Q: What does r2SCAN+rVV10 give for C10H13NO (space group P1, triclinic)?
A: The mean C Bader volume is 9.7 Å³, the mean H Bader volume is 6.0 Å³, the mean O Bader volume is 17.6 Å³ and the mean N Bader volume is 16.9 Å³.

Q: What does DFT (r2SCAN) give for PaVO4F (space group C2/m, monoclinic)?
A: The theoretical minimum direct band gap is 0.63 eV and the theoretical fundamental gap including spin–orbit effects is 0.50 eV.

Task: estimate the DFT (r2SCAN) result for the 99Ru Mössbauer spectrum of Y3RuAg (space group C2/m, monoclinic).
Answer: isomeric shift of ruthenium referred to Ru metal 0.14 mm/s, electric quadrupole interaction parameter eQV_zz for ruthenium 1.05 mm/s, electric field gradient Vzz at Ru 13.6 ×10²¹ V/m² and ruthenium electric field gradient (EFG) asymmetry parameter 0.71

Task: estimate the DFT (r2SCAN) result for BaScMgPt2 (space group I-4m2, tetragonal).
Answer: electric field gradient Vzz at Ba 7.20 ×10²¹ V/m², barium electric field gradient (EFG) asymmetry parameter 0.00, magnitude of the Ba quadrupole coupling constant 41.1 MHz, highest Ba NQR frequency 20.6 MHz, electric field gradient Vzz at Sc 2.45 ×10²¹ V/m² and scandium electric field gradient (EFG) asymmetry parameter 0.00

Q: What does DFT (r2SCAN) give for Au8Sn (space group Immm, orthorhombic)?
A: The average interband ε₂ between 800 and 2500 nm is 42.

Task: estimate the r2SCAN+rVV10 result for TaOBr3 (space group C2/m).
Answer: number of 5d electrons per tantalum atom in filled states 2.7, centroid of the occupied Ta 5d PDOS (E_VBM = 0) -3.17 eV, number of 2p electrons per oxygen atom in filled states 4.8, centroid of the occupied O 2p PDOS (E_VBM = 0) -3.19 eV, number of 4p electrons per bromine atom in filled states 5.2 and centroid of the occupied Br 4p PDOS (E_VBM = 0) -1.61 eV

Task: estimate the DFT (r2SCAN) result for Ti4N3 (space group Cmmm, orthorhombic).
Answer: width of the photon-energy range with hyperbolic dispersion 0.00 eV and average interband ε₂ between 800 and 2500 nm 32

Q: What does DFT (r2SCAN) give for Y3CuGeS7 (space group P63, hexagonal)?
A: The hydrostatic pressure coefficient of the energy gap is 26.2 meV/GPa, the theoretical V(dE_g/dV) is -1.64 eV, the theoretical derivative of the smallest direct gap with respect to ln V is -1.67 eV and the inverse volume compressibility is 62.7 GPa.

Task: estimate the DFT (r2SCAN) result for Mn2FeInN (space group P4/mmm, tetragonal).
Answer: B0 121 GPa

Task: estimate the r2SCAN+U+rVV10 result for C14H28CoN2O12 (space group P-1).
Answer: density-of-states mass of conduction electrons 15 mₑ, effective DOS Nc (T = 300 K) 1.4e+21 cm⁻³, energy distance to the next-lowest conduction band with the same spin orientation 0.00 eV, energy separation to the opposite-spin conduction band minimum 0.01 eV, effective hole mass for density of states calculations 14 mₑ and NV (300 K) 1.3e+21 cm⁻³

Q: What does hybrid DFT (HSE06) give for TaRhCuGa (space group F-43m, cubic)?
A: The theoretical minimum direct band gap is 1.48 eV, the theoretical fundamental gap including spin–orbit effects is 0.34 eV and the theoretical minimum direct band gap with spin-orbit coupling is 1.37 eV.

Q: What does DFT (r2SCAN) give for Au14ZnSn (space group P4/mmm, tetragonal) (remark: metallic, and in good metals electrons carry most of the heat)?
A: The ratio of bulk to shear moduli (K/G) is 11.4, the longitudinal elastic wave velocity (vl) is 3.03 km s⁻¹, the transverse acoustic velocity is 0.85 km s⁻¹, the average elastic wave velocity vm is 0.97 km s⁻¹, the θ_Debye is 111 K and the lower limit of lattice thermal conductivity is 0.39 W m⁻¹ K⁻¹.

Task: estimate the DFT (r2SCAN) result for NaPr(SeO4)2 (space group P-1, triclinic).
Answer: elastic stiffness constant C24 -3.3 GPa, elastic stiffness constant C25 -0.2 GPa, elastic stiffness constant C26 7.5 GPa, elastic stiffness constant C34 -6.3 GPa, elastic stiffness constant C35 6.2 GPa and elastic stiffness constant C36 10.0 GPa

Q: What does DFT (r2SCAN) give for RuPdPt4 (space group P4/mmm, tetragonal) (remark: metallic, and in good metals electrons carry most of the heat)?
A: The ratio of bulk to shear moduli (K/G) is 2.83, the longitudinal elastic wave velocity (vl) is 4.61 km s⁻¹, the transverse acoustic velocity is 2.26 km s⁻¹, the average elastic wave velocity vm is 2.54 km s⁻¹, the θ_Debye is 307 K and the lower limit of lattice thermal conductivity is 0.84 W m⁻¹ K⁻¹.

Task: estimate the hybrid DFT (HSE06) result for CoFeTa4O12 (space group Cmmm).
Answer: largest unsigned sphere-projected magnetic moment among iron sites 3.49 μB and largest unsigned sphere-projected magnetic moment among cobalt sites 2.65 μB

Q: What does DFT (r2SCAN) give for ZrCrP (space group Pnma)?
A: The number of 4d electrons per zirconium atom in filled states is 3.3, the occupied Zr 4d band center relative to the Fermi level is -2.72 eV, the number of 3d electrons per chromium atom in filled states is 5.1, the occupied Cr 3d band center relative to the Fermi level is -2.31 eV, the number of 3p electrons per phosphorus atom in filled states is 3.8 and the occupied P 3p band center relative to the Fermi level is -4.77 eV.

Task: estimate the r2SCAN shifted to the HSE06 gap result for TlNpVO6 (space group C2, monoclinic).
Answer: zero-frequency electronic refractive index 1.93, high-frequency dielectric constant ε∞ 3.71, refractive index n (λ = 589 nm) 1.97, long-wavelength Δn 0.152, birefringence value (Δn) at λ = 589 nm 0.152 and νd 27

Q: What does DFT (r2SCAN) give for GaVO4 (space group Cmcm, orthorhombic)?
A: The splitting of the top two valence bands is 0.31 eV.

Q: What does DFT (r2SCAN) give for YRu2GeC (space group Cmcm)?
A: The shortest Ru–C distance is 1.84 Å, the shortest Ru–Ge distance is 2.51 Å and the shortest Y–C distance is 2.70 Å.

Q: What does r2SCAN+rVV10 give for Rb3ScCl6 (space group Fm-3m, cubic)?
A: The mean Rb Bader volume is 31.0 Å³, the mean Sc Bader volume is 9.4 Å³ and the mean Cl Bader volume is 37.1 Å³.

Q: What does r2SCAN+rVV10 give for C16H14O4S2 (space group P-1, triclinic)?
A: The electron effective mass is 23.00 mₑ.

Q: What does DFT (r2SCAN) give for Au2GaSn (space group Pmmn, orthorhombic)?
A: The mean Au Bader volume is 23.2 Å³, the mean Ga Bader volume is 15.1 Å³ and the mean Sn Bader volume is 21.6 Å³.

Task: estimate the DFT (r2SCAN) result for Sr2BiZnO5 (space group Cmc21, orthorhombic).
Answer: real part of the dielectric constant at a wavelength of 633 nm 4.6 and optical dielectric constant (imaginary part, 633 nm) 1.5

Q: What does DFT (r2SCAN) give for Ac3O4At (space group P4/mmm, tetragonal)?
A: The number of 6p electrons per astatine atom in filled states is 5.2 and the centroid of the occupied At 6p PDOS (E_VBM = 0) is -1.85 eV.